First-principles data

An O atom (bonded to 3 In at 2.09 to 2.11 Å) in amorphous mixed oxide of indium, gallium and zinc in the atomic proportions 4:1:1 (quenched, defect-free, sample ID 5) was studied in DFT (r2SCAN) (remark: such values missed their lab check; a learned potential made the glass), where its quadrupole coupling C_Q of ¹⁷O equals 4.55 MHz and its field-gradient asymmetry η equals 0.18. Within hybrid DFT (HSE06), interstitial Al in wurtzite AlN in P63mc (net spin 1 μB at charge 0 and 0 μB at charge -1, in a metastable form at charge -1) is found to have a mass-weighted displacement ΔQ between the charge states (0/-1) of 1.77 amu^½ Å and a largest displacement of an atom between the charge states (0/-1) of 0.15 Å. Within RPBE on rescaled r²SCAN geometries, a freestanding 1.13-nm-thick (11-20)-oriented thin film of MoP in P-6m2 (7 layers of atoms, upper face decorated with ordered fluorine adatoms (5.6 nm⁻²), J ∥ [0001], T = 300 K) (remark: not checked against measurements; functionals differ widely on its moments) is found to have a ballistic conductance per width (Fermi level shifted by -0.2 eV) of 9.07 G₀/nm, a ballistic conductance per width (Fermi level shifted by -0.1 eV) of 7.52 G₀/nm, a ballistic conductance per width (Fermi level shifted by +0.1 eV) of 8.40 G₀/nm and a ballistic conductance per width (Fermi level shifted by +0.2 eV) of 7.02 G₀/nm. The band of the N-H stretch of hydrogen-bonded NH2 bonded to Hf and Si (one mode per cell) at the reacting site after the step N-HfCl2(NH2)* + NH3 → N-HfCl(NH2)2* + HCl (earlier: HfCl4 binds at N-H and loses Cl as HCl, then NH3 replaces the grafted group's Cl with NH2, releasing HCl) on β-Si3N4(0001) covered with NH2 (6.0 nm⁻²) and NH (6.0 nm⁻²) (cell covering 1.5 square nanometres) was studied in DFT (PBEsol) (remark: not checked against measurements; the product may have lower forms), where its infrared intensity (per cell, field normal to the surface) equals 17 km/mol.